First-principles data

Within PBE, Cu2AgCo2 (R-3m) (+2.4% (0001) biaxial strain, out-of-plane dimension fixed) is found to have a total magnetic moment per atom of 0.68 μ_B/atom.
CuAgO4 (Imma) was studied in MACE-MPA-0 (machine-learned potential), where its polycrystalline shear modulus in the Voigt-Reuss-Hill approximation equals 7.19 GPa, its Hill-averaged Young's modulus equals 20.18 GPa, its isotropic Poisson ratio (VRH) equals 0.402, its speed of sound (longitudinal, polycrystalline) equals 3.104 km s⁻¹, its polycrystalline shear wave velocity equals 1.255 km s⁻¹ and its elastic Debye temperature θ_D equals 174.4 K.
As measured, ZnS (F-43m) has a band gap of 3.8 eV (cubic, single crystal). sphalerite (zinc sulfide) was studied in HSE06@PBE, where its theoretical band gap E_g equals 3.55 eV.
RuCoNiSi6 (P3m1) was studied in PW91, where its volume per atom equals 13.9 Å3/atom.